Task: estimate the r²SCAN ΔSCF result for Sr_Hf in HfZrO4 (hafnium zirconium oxide) [Pc] (polar orthorhombic phase, Hf and Zr in alternate (001) planes, charge -2, atom: Hf with 7 O at 1.96 to 2.28 Å, 3.8 Å from the defect) (remark: such values missed their lab check, which had only other elements; the frozen core may make Hf's shifts 10 to 20% too large).
Answer: Hf 4f core-level shift relative to the perfect crystal -0.43 eV, initial-state Hf 4f binding-energy shift with respect to the pristine crystal -0.43 eV and ΔE_B(Hf 4f) due to final-state effects (vs. the pristine host) 0.00 eV

Q: What does HSE06 ΔSCF give for a Hf atom (bonded to 6 O at 2.04 to 2.29 Å; 2.2 Å from the defect's centre; 1.4 Å into the monoclinic HfO2 from the interface) at an O vacancy (charge +1; spin moment 1 μB; 1.5 Å into the monoclinic HfO2 from the interface) in a stack of (001)-oriented monoclinic HfO2 on amorphous SiO2 (remark: atoms' shifts narrowly missed their lab check; one small model of the interface; the mean of any spin-split line; the frozen core made Hf's shifts 21% too large in test molecules)?
A: The Hf 4f core-level shift relative to the mean binding energy inside the defect-free monoclinic HfO2 is 0.75 eV.

Q: What does HSE06 ΔSCF give for a Hf atom (bonded to 6 O at 1.93 to 2.31 Å; 2.0 Å from the defect's centre; 1.4 Å into the orthorhombic Hf0.5Zr0.5O2 from the interface) at an O vacancy (charge 0; 1.8 Å into the orthorhombic Hf0.5Zr0.5O2 from the interface) in a stack of orthorhombic Hf0.5Zr0.5O2(100) on amorphous SiO2 (remark: atoms' shifts narrowly missed their lab check; one small model of the interface; the alloy is an ordered stand-in; the frozen core made Hf's shifts 21% too large in test molecules)?
A: The defect-induced shift in the Hf 4f binding energy of the same atom is -0.64 eV.

Task: estimate the PBEsol ΔSCF on HSE06 geometries result for a Hf atom (bonded to 6 O at 2.01 to 2.40 Å; 2.3 Å from the defect's centre; 4.8 Å into the amorphous HfO2 from the interface) at an O vacancy (charge +2; 3.1 Å into the amorphous HfO2 from the interface) in a stack of a-HfO2/a-Al2O3 stack (remark: atoms' shifts narrowly missed their lab check; one small model of the interface; the frozen core made Hf's shifts 21% too large in test molecules).
Answer: core-level shift (CLS) of Hf 4f from its mean binding energy inside the pristine (defect-free) amorphous HfO2 0.51 eV, initial-state contribution to the Hf 4f core-level shift relative to the mean line position inside defect-free amorphous HfO2 0.52 eV and Hf 4f final-state shift, referenced to the mean peak position in the interior of the pristine amorphous HfO2 -0.01 eV

Task: estimate the r²SCAN ΔSCF result for S on O's site in monoclinic HfO2 [P21/c] (charge +2, on the O site with 3 Hf at 2.04 to 2.14 Å, atom: Hf with 6 O at 2.02 to 2.27 Å and 1 S at 2.49 Å, 2.3 Å from the defect) (remark: such values missed their lab check, which had only other elements; the frozen core may make Hf's shifts 10 to 20% too large).
Answer: Hf 4f core-level shift relative to the perfect crystal 0.40 eV, initial-state Hf 4f binding-energy shift with respect to the pristine crystal 0.56 eV and ΔE_B(Hf 4f) due to final-state effects (vs. the pristine host) -0.16 eV

Q: What does r²SCAN ΔSCF give for a Hf atom (bonded to 6 O at 2.05 to 2.19 Å; 3.0 Å from the defect's centre; 2.9 Å into the amorphous HfO2 from the electrode's outer plane) at an N vacancy (in the electrode's outer plane) in a stack of amorphous HfO2 layer between (001)-oriented TiN electrodes with an additional 5.2 oxygen atoms per square nanometre (remark: atoms' shifts narrowly missed their lab check; one small model of the interface; the stack has a lower, rebuilt form; atoms move off their sites; the shift's zero is unsure by a few tenths of an eV; the frozen core made Hf's shifts 21% too large in test molecules)?
A: The Hf 4f core-level shift relative to the mean binding energy 3 to 5.5 Å from the metal in defect-free amorphous HfO2 is 0.24 eV.

Q: What does PBEsol ΔSCF on r²SCAN geometries give for the Hf_Al-H_i associate in alpha-Al2O3 [R-3c] (charge 0, atom: Hf with 1 H at 1.73 Å and 6 O at 2.01 to 2.18 Å, part of the defect) (remark: such values missed their lab check, which had only other elements; the frozen core may make Hf's shifts 10 to 20% too large)?
A: The Hf 4f core-level binding energy shift relative to substitutional Hf on the Al site in charge state +1 is -1.51 eV.

Q: What does HSE06 ΔSCF give for a Hf atom (bonded to 7 O at 2.04 to 2.63 Å; 3.1 Å into the amorphous HfO2 from the interface) in a stack of a-HfO2/a-InGaZn4O7 stack (remark: atoms' shifts narrowly missed their lab check; one small model of the interface; the frozen core made Hf's shifts 21% too large in test molecules)?
A: The Hf 4f chemical shift from the average binding energy in the bulk-like region of the amorphous HfO2 is -0.13 eV.